monoclinic GaTaO4 [C2/m, monoclinic] was studied in r²SCANh, where its E_f equals -2.70 eV per atom.
Within PBE, hexagonal LuPt3B2 [P6/mmm, hexagonal] is found to have an E_f of -0.52 eV per atom.
tetragonal Hg2SiTe4 [I-42m, tetragonal] was studied in r²SCAN+rVV10, where its E_f equals -0.06 eV per atom.
Within r²SCAN+rVV10, tetragonal Na2CdGeSe4 [I-4, tetragonal] is found to have an E_f of -0.82 eV per atom.
Within r²SCAN, ScFeC [P42/mmc] is found to have an E_f of -0.29 eV per atom.
tetragonal La2MgSn2 [P4/mbm, tetragonal] was studied in PBE, where its E_f equals -0.70 eV per atom.
Within r²SCAN, Nb2Os [I4/mmm] is found to have an E_f of -0.23 eV per atom.
CoBeP [Pnma] was studied in r²SCAN, where its E_f equals -0.10 eV per atom.
monoclinic KTcO(PO4) [C2/c, monoclinic] was studied in r²SCAN, where its E_f equals -2.08 eV per atom.
Within r²SCAN, orthorhombic YSeF [Pnma, orthorhombic] is found to have an E_f of -3.22 eV per atom.
Within r²SCAN0, tetragonal NaLi(BF4)2 [P-4n2, tetragonal] is found to have an E_f of -3.27 eV per atom.
pyrochlore Cd2Ta2O7 was studied in HSE06, where its E_f equals -2.33 eV per atom.
Within PBE, tetragonal La3Cd2I [P4/mmm, tetragonal] is found to have an E_f of -0.52 eV per atom.
Within r²SCAN, orthorhombic Mn5PtSn2 [Amm2, orthorhombic] is found to have an E_f of -0.21 eV per atom.
Within r²SCAN, HfCo3Si2 [P6/mmm] (no spin) is found to have an E_f of -0.56 eV per atom.
Within r²SCAN, rhombohedral LiBe3O3F [R-3m, rhombohedral] is found to have an E_f of -2.98 eV per atom.